* Ta$_{6}$AuSb (tantalum gold antimonide) in Pm$\bar{3}$: GGA-PBE (remark: doubtful: the cell and its end members may not have kept one structure) enthalpy of mixing ΔH$_{mix}$ from the Pm$\bar{3}$n end members Ta$_{3}$Sb and Ta$_{3}$Au 40.12 meV/atom